Calculated properties

| Formula | Symmetry | Case | Method | Calculated min. direct gap [eV] | expt. |
|---|---|---|---|---|---|
| monoclinic KNaZnO₂ (001) | No. 15 | 4.4 Å thin film | PBEsol | 1.905 | - |
| trigonal LiBaInCl₆ (112̄0) | No. 149 | 9.9 Å thin film | HSE06 | 4.602 | - |
| tetragonal Ba₂YO₃F | No. 129 | - | HSE12s | 5.199 | - |
| orthorhombic InCu₃O₂ (110) | No. 64 | 6.9 Å thin film | HSE06 | 1.053 | - |
| tetragonal AcOCl (actinium oxychloride) | No. 129 | (100) surface, 4.2 Å thin film | HSE06 | 5.867 | - |
| tetragonal AlSb (aluminum antimonide) | No. 136 | - | HSE06 | 1.577 | AlSb (zincblende, F-43m): smallest direct gap = 2.32 eV (77 K, optical) |
| monoclinic Hg₃Zn₂Se₂Te₃ | No. 8 | - | HSE06 | 0.468 | - |
| TlCuZrSe3 | Cmcm | (110) surface, 11.0 Å film | HSE06 | 1.653 | - |